crystal & case & method & remark & core-level Zr 3d5/2 binding-energy shift (relative to the substrate's own line) [eV] & initial-state part of the Zr 3d5/2 shift (relative to the substrate's own line) [eV] & final-state (screening) part of the Zr 3d5/2 shift (relative to the substrate's own line) [eV] \\
\hline
($\bar{1}$11)-oriented monoclinic ZrO$_2$ after surface hydroxylation (4.5 × 10¹⁴ OH/cm² in bridging sites) & Zr atom (bonded to 3 N and 2 C, and to 2 O of the surface) of intact adsorbed ZrCp(NMe2)3, surface coverage 0.75 nm⁻² & r²SCAN ΔSCF on r²SCAN+rVV10 geometries & its lab check passed, but had no case like this; partly dissociated, with a bond stretched by over 18%; a bond of the surface opens; less sure for a transition metal in a compound & -0.41 & -0.06 & -0.35 \\